VPd2Zn in P4/mmm; r2SCAN (remark: without LO-TO splitting); ω<sub>max</sub>(Γ) 269 cm-1
ε-MoO<sub>3</sub>; rVV10 (remark: without LO-TO splitting); ω<sub>max</sub>(Γ) 994 cm-1; vs measured: MoO3 (Pnma): highest zone-centre phonon = 996 cm⁻¹ (298 K, b_u Mo-O1 stretch, infrared spectroscopy)
Ga<sub>2</sub>B<sub>2</sub>AsP<sub>3</sub> in #6; r²SCAN+SOC; m<sub>e</sub>* 0.46 m_0
SnMoS<sub>3</sub>Se in #12; HSE06; theoretical energy gap 0.0 eV
AlGa<sub>2</sub>Mg<sub>4</sub>Ba in #123; HSE06; B<sub>0</sub> 40 GPa
NiCu2In4 in R-3m, on the lattice of NiAu2In4; r2SCAN; average DOS within approximately ±0.2 eV of the Fermi level 0.447 states/eV per atom
HgCd<sub>4</sub>STe<sub>4</sub> in #160; PET-MAD-S 1.6+D3(BJ) (machine-learned potential) (remark: without LO-TO splitting); ω<sub>max</sub>(Γ) 266 cm-1
VSi<sub>2</sub>C<sub>3</sub> in #156; HSE06; average DOS within approximately ±0.2 eV of the Fermi level 0.087 states/eV per atom; spin polarization near the Fermi level 99.59 %; C11 270.6 GPa; C12 284.5 GPa; C13 89.53 GPa; C33 466.9 GPa